First-principles data

Compound	Space group	Case	Functional	Remark	Result
Ir2Co3PtAl2	Pmmm	+0.5% biaxial strain in the (001) plane	DFT (r2SCAN)	-	lattice parameter along the a axis 3.727 Å; lattice parameter b 3.728 Å; unit-cell parameter c 7.608 Å; density 12.73 g/cm³; average nearest-neighbor distance 2.610 Å; shortest Ir nearest-neighbour distance 2.592 Å
monoclinic AlB₃N₄	Cm	-	rev-vdW-DF2	-	effective mass of electrons 0.70 m₀
Sr2UCdO6	Fm-3m	-	DFT (PBEsol)	without LO-TO splitting	highest phonon wavenumber at q = 0 (without LO–TO splitting) 792 cm⁻¹
monoclinic NbLuS₄	C2/c	-	DFT (PBEsol)	-	atomic volume 20.2 Å^3/atom